First-principles data

slab model of the orthorhombic Pca21 ZrO2 (100) surface (free-standing, 6 cation layers), polar c axis, coverage of 1 NH3 per 26 Å² on each face; PBEsol on r2SCAN+rVV10 geometries (remark: not checked against measurements); surface energy (mean of both faces, relative to the crystal and free NH3 at 0 K) 0.7 J/m2; energy relative to the bulk monoclinic (P21/c) phase and free NH3 at 0 K 247.4 meV per cation; energy of the crystal that it was cut from relative to the bulk monoclinic (P21/c) phase 52.3 meV per cation; energy change from the bare film (per NH3 taken up, negative if favorable) -1.170 eV
aqueous reaction H3PO4 + Si(OH)3(OSiF(OH)2) → SiF(OH)2(OP(O)(OH)2) + Si(OH)4, 1 mol dm⁻³ in pure water, undissociated forms, no explicit solvent; PBE0-D3(BJ)/SMD//B3LYP-D4 (remark: checked against only a few measurements); Gibbs energy of reaction at 25 °C 15.3 kJ/mol
wurtzite-type AlN with antimony substituted on 33.3% of the cation sites, stress-free, Al32Sb16N48 SQS supercell, one configuration; r2SCAN+rVV10; effective coordination number of Al 4.0; mean bond length of Al 1.919 Å; effective coordination number of Sb 3.1; mean bond length of Sb 2.120 Å; effective coordination number of N 3.5; mean bond length of N 1.949 Å
β-Si3N4, O interstitial, q = 0, point group Cs; PBEsol at r2SCAN's lattice; bond length O-N (at the defect) 1.504 Å